Calculated properties

alpha-Al2O3 (R-3c), Mg on Al's site next to interstitial Cu, charge +1, spin 1/2, about C1 symmetry, nucleus: Al with 6 O at 1.82 to 1.98 Å and 1 Cu at 2.26 Å, 2.26 Å from the atom with the most spin by PBEsol on HSE06 geometries (remark: the isotropic part lacks core polarization) → ²⁷Al isotropic hyperfine coupling constant -5.35 MHz, axial part b of the aluminum-27 hyperfine interaction (A∥ = A_iso + 2b) 0.77 MHz
AlN, Zn–vacancy defect pair (ZnAl–VN), charge -1, spin 1/2, about Cs symmetry, nucleus: Al with 4 N at 1.87 to 1.90 Å, 5.9 Å from the atom with the most spin, mean of 2 alike by r2SCAN on HSE06 geometries (remark: the isotropic part lacks core polarization) → ²⁷Al isotropic hyperfine coupling constant 14.2 MHz, axial part b of the aluminum-27 hyperfine interaction (A∥ = A_iso + 2b) 1.25 MHz